Simulation summary

Q: What does DFT-r2SCAN give for Ru substituting for Zn in wurtzite ZnSe [P63mc] (1 in 18)?
A: The lattice constant a is 3.993 Å, the lattice constant c is 6.602 Å, the mean distance from the doped site to its 4 nearest neighbours is 2.467 Å and the change in volume per atom is 0.153 %.

Task: estimate the DFT-r2SCAN result for Cu substituting for Co in TiFeCo4 [F-43m] (1 in 16) (remark: doubtful).
Answer: density of states within about 0.4 eV of the Fermi level 0.960 states/eV per atom, spin polarisation near the Fermi level -54.35 %, net spin moment of the cell 32.35 μB and largest spin moment on one atom 3.104 μB

Task: estimate the DFT-PBEsol result for the point defect $\mathrm{Sn_{Mg}}$ (6-fold site) in majindeite (Mo$_3$Mg$_2$O$_8$) (sublattice concentration 1/4) (remark: doubtful: a label or description may not fit the structure that was computed).
Answer: density of states within about 0.4 eV of the Fermi level 0.197 states/eV per atom

Task: estimate the DFT (LDA) result for a neutral Cu vacancy in LaCu4In [F-43m] (24-atom cell, from the pure elements) (remark: doubtful: it includes the strain energy of another functional's geometry).
Answer: formation energy 0.98 eV

Q: What does DFT-r2SCAN give for the point defect $\mathrm{H_{i}}^{0}$ in Ni$_6$ScP$_4$ [P$\bar{6}$m2] (33-atom host supercell)?
A: The density of states within about 0.4 eV of the Fermi level is 0.464 states/eV per atom.

Task: estimate the HSE06+D3 result for ZrHfSe$_6$ [P$\bar{1}$].
Answer: energy of mixing from HfSe3 and ZrSe3 in the P21/m structure 0.473 meV/atom

Task: estimate the DFT-PBEsol result for a (100)-oriented Ni$_4$Pd surface [C2/m] (3.6 Å thin film).
Answer: magnetic moment 0.66 μB per atom

Task: estimate the DFT-HSE06 result for Au$_6$Pd$_2$Cr [C2/m] (remark: not the ground state; doubtful: it includes the strain energy of another functional's geometry).
Answer: formation energy -0.15 eV per atom

Task: estimate the DFT-HSE06 result for a (100)-oriented Fe$_4$ScAs$_2$ surface [P4$_2$/mnm] (3.5 Å thin film) (remark: doubtful: it includes the strain energy of another functional's geometry).
Answer: surface energy 1.30 J/m²

Q: What does DFT-PBEsol give for the point defect $\mathrm{Co_{Si}}^{0}$ in Co$_2$YSi$_2$ [I4/mmm] (25-atom supercell, referenced to the pure elements)?
A: The formation energy is 2.44 eV.

Task: estimate the revTPSS result for the point defect $\mathrm{V_{Mn}}^{0}$ in sodium permanganate (NaMnO$_4$) [P2$_1$/c] (24-atom host supercell) (remark: doubtful: the moment doesn't fit the electron count, so bands are partly filled on this k-mesh).
Answer: net spin moment of the cell 4.388 μB and largest spin moment on one atom 0.753 μB

Q: What does DFT-r2SCAN give for a (001)-oriented ZnNi$_5$Pt$_6$ surface [Immm] (17.2 Å thin film)?
A: The magnetic moment is 0.55 μB per atom.

Q: What does DFT-PBEsol give for the point defect $\mathrm{Fe_{W}}$ in Ni$_2$MoW [P4/mmm] (sublattice concentration 1/8) (remark: doubtful)?
A: The net spin moment of the cell is 2.51 μB.

Task: estimate the DFT-PBEsol result for a (11$\bar{2}$0)-oriented MoTiC surface [R3m] (6.0 Å thin film).
Answer: surface energy 3.39 J/m²

Task: estimate the DFT (LDA) result for the point defect $\mathrm{Ge_{Co}}^{0}$ in GaCo$_2$Ge [Fm$\bar{3}$m] (32-atom supercell, referenced to the pure elements) (remark: doubtful).
Answer: formation energy 3.19 eV

Q: What does DFT-PBEsol give for Ta2Nb2W5 [Immm]?
A: The formation energy is -0.07 eV per atom.

Q: What does HISS give for V12AlSn3 [Fm-3]?
A: The density of states within about 0.4 eV of the Fermi level is 0.731 states/eV per atom and the energy of mixing from V3Sn and V3Al in the Pm-3n structure is 11.29 meV/atom.

Task: estimate the DFT-PBEsol result for a (100)-oriented Ir$_8$Mo surface [I4/mmm] (8.1 Å thin film).
Answer: density of states within about 0.2 eV of the Fermi level 1.050 states/eV per atom

Task: estimate the rVV10+U result for vanadium on the Zr site in zircon (ZrSiO$_4$) (sublattice concentration 1/8).
Answer: net spin moment of the cell 0.999 μB and largest spin moment on one atom 1.046 μB

Q: What does r2SCAN+SOC give for Ru substituting for Nb in Nb4O5 [P42/nmc] (1 in 16) (remark: doubtful: it includes the strain energy of another functional's geometry)?
A: The substitution energy is 3.42 eV.

Q: What does DFT-r2SCAN give for Bi$_2$In$_3$Au$_9$Sb [R3]?
A: The volume is 22.9 Å³ per atom.

Task: estimate the DFT-r2SCAN result for AlGa$_4$As$_5$ [Cm].
Answer: shortest distance between two atoms 2.451 Å

Task: estimate the PET-OMat-S (machine-learned potential) result for Mo$_3$Ge$_2$Si$_4$ [I4/mmm].
Answer: elastic constant C44 153.8 GPa and Poisson's ratio (Hill average) 0.184

Task: estimate the DFT-r2SCAN result for Ni substituting for Zn in chalcopyrite ZnSnAs2 [I-42d] (1 in 8) (remark: doubtful: the moment doesn't fit the electron count, so bands are partly filled on this k-mesh).
Answer: calculated gap between filled and empty levels 0.000 eV